Calculated properties

ZnGeAs2 [R3m, no. 160]
functional: LDA
E_f: -0.1 eV atom⁻¹
lab value: ZnGeAs2 (I-42d): formation enthalpy = -73.2 kJ/mol

Ba4As3 [I-43d, no. 220]
functional: SevenNet-0 (machine-learned potential)
E_f: -1.1 eV atom⁻¹

Ta2InC [P63/mmc]
functional: SCAN
remark: doubtful: it includes the strain energy of another functional's geometry
E_f: -0.4 eV atom⁻¹

PtMoSe2Te2 [P-6m2, no. 187]
functional: rev-vdW-DF2
E_f: -0.3 eV atom⁻¹

CoNiGeSi [Pmm2, no. 25]
functional: AM05
E_f: -0.4 eV atom⁻¹

Zn3InGaO6 [R3m, no. 160]
functional: r2SCAN
E_f: -1.8 eV atom⁻¹

SnGeO2 [Cmc21]
functional: rev-vdW-DF2
E_f: -1.3 eV atom⁻¹

Hf6C5 [C2/m, no. 12]
functional: LAK
remark: doubtful: it includes the strain energy of another functional's geometry
E_f: -1.0 eV atom⁻¹

TiSiC2 [P63mc]
functional: PBE
E_f: -0.1 eV atom⁻¹

W2MoO9 [Cmmm, no. 65]
functional: r2SCAN
E_f: -2.2 eV atom⁻¹

In4Al2Sb2PN3 [Pm, no. 6]
functional: MACE-MPA-0 (machine-learned potential)
E_f: -0.2 eV atom⁻¹

Ge2SbInTe5 [P3m1, no. 156]
functional: r²SCAN+rVV10
E_f: -0.2 eV atom⁻¹

GeSe, nanosheet
functional: PBEsol
E_f: -0.2 eV atom⁻¹

Ba2TlReO6 [Fm-3m]
functional: LAK
remark: doubtful: it includes the strain energy of another functional's geometry
E_f: -2.2 eV atom⁻¹

gamma-LiV2O5
functional: TPSS
remark: doubtful: it includes the strain energy of another functional's geometry
E_f: -2.3 eV atom⁻¹

Pb2SnTiO6 [Pmm2, no. 25]
functional: PW91
remark: doubtful: it includes the strain energy of another functional's geometry
E_f: -1.9 eV atom⁻¹

Mo2SSeTe2 [P3m1, no. 156]
functional: LDA
E_f: -0.5 eV atom⁻¹

Cd3Se4 [C2/m]
functional: MACE-MPA-0 (machine-learned potential)
E_f: -0.4 eV atom⁻¹

Ba2TiRuO6 [Fm-3m, no. 225], initially in the Fm-3m phase
functional: r2SCAN
remark: doubtful: it includes the strain energy of another functional's geometry
E_f: -2.7 eV atom⁻¹

InGaSe3 [P6_3/mmc, no. 194]
functional: PBEsol
E_f: -0.4 eV atom⁻¹

PdNiB [Pmn21]
functional: SevenNet-l3i5 (machine-learned potential)
E_f: -0.2 eV atom⁻¹

Al2PSb [R3m]
functional: PET-OMat-S (machine-learned potential)
E_f: -0.3 eV atom⁻¹

Ru2CoNiSi8 [P2/m, no. 10]
functional: SCAN
remark: doubtful: it includes the strain energy of another functional's geometry
E_f: -0.3 eV atom⁻¹

Pt4SiGe3 [I4mm]
functional: MACE-MPA-0 (machine-learned potential)
E_f: -0.4 eV atom⁻¹

AuGaO2 [R-3m]
functional: revTPSS
remark: doubtful: it includes the strain energy of another functional's geometry
E_f: -1.1 eV atom⁻¹

In4Ga2NSb5 [P3m1, no. 156]
functional: r2SCAN
remark: doubtful: it includes the strain energy of another functional's geometry
E_f: 0.0 eV atom⁻¹

HfSiGe2 [P3m1, no. 156]
functional: PET-MAD-S 1.6 (machine-learned potential)
E_f: 0.3 eV atom⁻¹

PbMgS2 [I4/mcm]
functional: PET-OMAD-S (machine-learned potential)
E_f: -0.9 eV atom⁻¹

In6P5As [P3m1, no. 156]
functional: PBEsol
E_f: -0.2 eV atom⁻¹

Fe2CuNi [R-3m, no. 166]
functional: vdW-DF-cx
remark: doubtful: it includes the strain energy of another functional's geometry
E_f: 0.1 eV atom⁻¹

NaBiO3 [C2/m, no. 12]
functional: r2SCAN
E_f: -1.2 eV atom⁻¹

CuGaAsCl [I2_12_12_1, no. 24]
functional: PBE+D3(BJ)
E_f: -0.2 eV atom⁻¹